Compound	Space group	Theory	Calculated band gap [eV]
LaThN2Br	P2/m	HSE06	2.5